Calculated properties

| compound | case | theory | remark | negative of the energy of occupied level 20 relative to vacuum, counted from the highest, degenerate levels grouped [eV] | negative of the energy of occupied level 21 relative to vacuum, counted from the highest, degenerate levels grouped [eV] | negative of the energy of occupied level 22 relative to vacuum, counted from the highest, degenerate levels grouped [eV] |
|---|---|---|---|---|---|---|
| gaseous TeH(NiPr2) | name: (diisopropylamido)hydridotellurium | G0W0@ωB97X-D3(BJ)//ωB97X-D3(BJ) | not checked against measurements | 23.3 | 25.0 | 27.6 |